DFT-LDA gives tetragonal Ga₃NbTi₄ (space group I4/mmm) a density of states within about 0.2 eV of the Fermi level of 0.461 states/eV per atom.

optB88-vdW predicts that tetragonal Al₅Ni₂Hf (space group I4/mmm) (-4.5% biaxial strain parallel to (001)) has a volume of 13.9 Å³ per atom.